First-principles data

Formula, Space group, Theory, Result
HgMg3Sm2, "R-3m, #166", r2SCAN, formation enthalpy -0.27 eV/atom
LuMg3Pt3Sn2, Amm2, PBE, volume per atom 20.1 Å³/atom